crystal	symmetry	case	experiment	method	remark	result
YScGaN3	I4mm	-	-	PBEsol	-	mean atomic volume 12 Å³/atom
InSbSe3	R3m	-0.75% biaxial strain in the (0001) plane	-	LDA	doubtful: the gap is so narrow that the bands may be inverted	reciprocal of the direction-averaged inverse hole effective mass 0.293 m0
TaNb2MoCo8	P-4m2	-	-	MACE-MPA-0 (machine-learned potential)	-	G_Hill 77.61 GPa; polycrystalline Young's modulus (Hill) 209.4 GPa; C11 338.3 GPa; C12 171.3 GPa; C13 184.4 GPa; C33 325.9 GPa
NaTlSb2Se4	C2/m	+2% uniaxial strain along [001], other dimensions held	-	PBE	-	calculated band gap 0.2 eV
zinc blende GaAs	F-43m	at 4 GPa	GaAs (cubic, F-43m) at ambient pressure: electronic permittivity = 10.86	PBE	doubtful	mean high-frequency relative permittivity 14.52
Ga3V3N8	Pm	-	-	r2SCAN	doubtful	effective mass of electrons 1.02 m0
MgV2O6	C2/m	-	-	PBE	doubtful	effective mass of electrons 2.81 m0
D022 TaAl3	-	+2% uniaxial strain along [110]	-	r2SCAN	-	electronic density of states near the Fermi level (within about 0.2 eV) 0.136 states/eV per atom; ΔE vs. the undeformed cell 5.888 meV per atom; σ_uniaxial (tensile > 0) 5.860 GPa
zinc-blende CdSe	F-43m	-	CdSe (α, P63mc): formation enthalpy = -143.8 kJ/mol (298.15 K, second law evaluation, transpiration vapour pressure)	PET-OMAD-S (machine-learned potential)	-	formation energy from the elements -0.6 eV atom⁻¹
ordered ZnS0.6Se0.4	Cm	+3% uniaxial strain along [001]	-	PBE	-	mean atomic volume 22 Å³/atom
Fe2Tl	Cmmm	-	-	PBEsol	not the ground state	crystal density 11.82 g/cc; nearest-neighbor distance averaged over all atoms 2.569 Å; lattice parameter a 4.246 Å; lattice parameter b 7.411 Å; c 2.821 Å; average nearest-neighbor distance at the 14-coordinate Tl site 2.834 Å
CaZnO2	P-6m2	-	-	MACE-MPA-0 (machine-learned potential)	without LO-TO splitting	highest optical phonon frequency at Γ 484 cm⁻¹
Pb3HfTi2O9	Pmm2	-	-	PBE	doubtful	effective mass of electrons 1.26 m0
ZrBr4	P2/c	-	-	r2SCAN+D3(BJ)	-	first-shell ⟨d⟩ at the Br site 2.653 Å
Li2VCrO4	C2/m	-	-	HSE06	-	largest local spin magnetic moment μ_spin 2.825 Bohr magnetons
Pt3Mg3SnSb	Pmm2	-	-	SevenNet-l3i5 (machine-learned potential)	doubtful: it relaxed to a cell whose proportions differ from the given one's by over 8%	lowest zone-center optical phonon frequency (negative if imaginary) -25.22 cm⁻¹